Computed values

Formula, Symmetry, System, Functional, Remark, Result, expt.
monoclinic GeO2, P21/c, "(001) surface, 4.4 Å film", DFT-LDA, -, valence band maximum below the vacuum level 7.33 eV, -
Y₄AsSe₃, Pm3̄m, "Cl-on-Se substitution, 1 in 12", r2SCAN+SOC, doubtful: it includes the strain energy of another functional's geometry, substitutional energy 1.38 eV, -
WCrN₂, Pmm2, under -1.6% of biaxial strain in the (001) plane ({10-10} on the underlying hexagonal axes), r2SCAN+rVV10, -, electronic density of states near the Fermi level (within about 0.4 eV) 0.612 states/eV per atom, -
Sn₂IrRhBa, P4/nmm, "neutral Sn-on-Rh antisite, 30-atom cell", r2SCAN+SOC, -, electronic density of states near the Fermi level (within about 0.4 eV) 0.606 states/eV per atom, -
PdAuSb2, P-3m1, -, LDA+SOC, -, lowest ω_opt(Γ) (< 0 if imaginary) 63.82 cm⁻¹, -
Ga₃Co₃Ge, R3̄m, "neutral Co-on-Ge antisite, 28-atom cell", r2SCAN+rVV10, -, electronic density of states near the Fermi level (within about 0.4 eV) 0.434 states/eV per atom; spin polarization P close to the Fermi level 4.02 %; total spin magnetic moment of the cell 8.57 Bohr magnetons; largest local magnetic moment (spin contribution) 1.974 Bohr magnetons, -
Zn₂HgCd₂S₅, Cm, -, GGA-PBEsol, -, atomic volume 22.5 Å³/atom, -
(110) LiCsSeO₄ surface, F4̄3m, 8.6 Å film, HSE06 hybrid DFT, -, calculated minimum direct energy gap 5.602 eV, -
PtHfGe, P6̄2m, -, GGA-PBEsol, -, heat of formation -0.92 eV atom⁻¹, -
(100) Mo₃W₂V₃ surface, Immm, 7.7 Å film, PET-OMat-S (machine-learned potential), -, surface energy 3.27 J m-2, -
Hf₂Se₃Te, P2/m, "neutral Se vacancy (site 3 of 3), 24-atom cell, from the pure elements", rVV10, -, formation energy 3.79 eV, -
titanium(II) telluride, Pnma, "P-on-Te substitution, 1 in 16", PBEsol+DMFT, -, maximum PM-phase persistent d-shell moment 0.397 Bohr magnetons; largest equal-time local magnetic moment of any d shell 1.739 Bohr magnetons, -
ZnMgO₂, Pmc2₁, "N-on-O substitution (next to 3 Mg and 1 Zn), 1 in 16", GGA-PBEsol, -, substitutional energy 5.60 eV, -
Ru₄GeSi₃, P4/mmm, "In-on-Ge substitution, 1 in 4", DFT-LDA, -, electronic density of states near the Fermi level (within about 0.4 eV) 0.235 states/eV per atom, -
NiCoCaSi₂, I4̄m2, -, PET-OMat-S (machine-learned potential), -, lowest ω_opt(Γ) (< 0 if imaginary) 186.5 cm⁻¹, -
TeSe3O8, Pm, -, G0W0+BSE, -, ground-state direct-exciton binding energy 0.704 eV; lowest bright exciton energy 4.473 eV; energy at which optical absorption first reaches 10 per micrometre 4.329 eV; R(589 nm) 13.33 %; index of refraction n for 589 nm light 2.150, -
(101̄1) Ag₂Pt surface, P3̄m1, 11.4 Å film, GGA-PBEsol, -, electronic density of states near the Fermi level (within about 0.2 eV) 0.395 states/eV per atom, -
(110) Al₂CoTa surface, P4/mmm, 6.0 Å film, PET-OMat-S (machine-learned potential), -, surface energy 2.02 J m-2, -
WTa, P1̄, -, HSE06 hybrid DFT, doubtful: it includes the strain energy of another functional's geometry, heat of formation -0.07 eV atom⁻¹, -
rhombohedral BiFeO3, R3c, "Te substituting for Fe, 1 in 8", PBEsol+DMFT, -, maximum PM-phase persistent d-shell moment 4.731 Bohr magnetons; largest equal-time local magnetic moment of any d shell 4.756 Bohr magnetons, -
α-tellurium(IV) oxide, -, "Br-on-O substitution, 1 in 16", optPBE-vdW, -, total spin magnetic moment of the cell 1 Bohr magnetons; largest local magnetic moment (spin contribution) 0.372 Bohr magnetons, -
(010) Al₂GaInN₄ surface, C2/m, 7.5 Å film, r2SCAN meta-GGA, -, work function φ 4.59 eV, -
(110) CrMoV₂ surface, Fm3̄m, 10.5 Å film, r2SCAN meta-GGA, -, work function φ 4.72 eV, -
Mg₂Ge₃O₈, P6₃mc, -, SevenNet-l3i5 (machine-learned potential), -, elastic modulus C44 49.86 GPa; Poisson's ratio ν_H in the Hill approximation 0.296, -
(112̄0) Ra₂AsI surface, R3̄m, 9.8 Å film, HISS, -, calculated VBM–CBM gap 1.47 eV, -
(101) Tl₂Pd surface, I4/mcm, 6.5 Å film, HSE06 hybrid DFT, -, calculated VBM–CBM gap 0.00 eV, "bulk Tl2Pd (C16, I4/mcm): band gap 0 eV (a metal, no gap)"
ZnAu₂Ni, P4/mmm, "neutral N interstitial, 32-atom cell, from the pure elements", PET-OMat-S (machine-learned potential), -, formation energy 1.73 eV, -
La3Pt2Si4, C2/m, "(110) surface, 7.8 Å film", r2SCAN+SOC, -, work function φ 3.45 eV, -
TaSnS4, C2/m, -, rVV10, -, atomic volume 22.7 Å³/atom, -
SrMg4AgZn2, R-3m, -, PET-MAD-S 1.6 (machine-learned potential), -, heat of formation -0.09 eV atom⁻¹, -
Ru5Ir, P-62m, "(10-10) surface, 12.1 Å film", SCAN+rVV10, -, electronic density of states near the Fermi level (within about 0.2 eV) 1.242 states/eV per atom, -
Ca₂K₂PAs, P4mm, -, HSE06 hybrid DFT, -, calculated widest DOS gap near the Fermi level E_F 2.232 eV; calculated HOMO-LUMO gap 2.232 eV, -